Relaxed structures from a DFT study of the aqueous cleavage of the Si-O bond of Si(OH)2F-OSiH3 (a cluster model of SiO2) by HF2⁻; no further explicit waters

They can include metastable forms and fragments. Learned potentials proposed many of the starting structures.

The reactants' complex (3 F, 6 H, 3 O and 2 Si atoms, charge -1, singlet), relaxed in B3LYP-D4 in a continuum of water:
14
pbc="F F F"
O -0.195 0.994 1.208
Si 0.608 0.429 -0.078
O -0.303 0.23 -1.401
F 1.791 1.473 -0.431
O 1.359 -0.944 0.295
Si 1.315 -2.572 0.557
F -2.228 1.985 -1.6
F -2.104 2.662 0.577
H -0.922 1.658 1.063
H -1.046 0.87 -1.572
H 0.384 -2.871 1.67
H 2.684 -3.008 0.908
H 0.861 -3.26 -0.675
H -2.203 2.354 -0.52

The products' complex (3 F, 6 H, 3 O and 2 Si atoms, charge -1, singlet), relaxed in B3LYP-D4 in a continuum of water:
14
pbc="F F F"
O -1.034 1.758 1.166
Si -0.474 0.264 1.65
O -0.659 -1.14 0.744
F 0.343 0.16 3.073
O 0.349 -1.342 -1.724
Si 1.251 -0.086 -2.299
F 0.981 0.549 0.835
F -1.936 -0.068 2.492
H -0.008 -1.279 -0.798
H -1.477 -1.629 0.919
H 1.441 -0.357 -3.746
H 2.588 -0.006 -1.656
H 0.56 1.218 -2.139
H -1.926 1.957 1.483

An intermediate (3 F, 6 H, 3 O and 2 Si atoms, charge -1, singlet), relaxed in B3LYP-D4 in a continuum of water:
14
pbc="F F F"
O 1.416 -0.841 0.831
Si 0.197 -0.844 -0.354
O 0.48 -1.397 -1.907
F -0.235 -2.425 0.111
O -1.311 -0.272 0.064
Si -2.004 1.22 0.065
F 0.73 0.74 -0.784
F 2.91 0.935 1.608
H 1.467 -1.646 1.367
H 0.791 -0.704 -2.507
H -3.394 1.05 0.555
H -1.292 2.154 0.973
H -2.051 1.806 -1.297
H 2.297 0.225 1.275
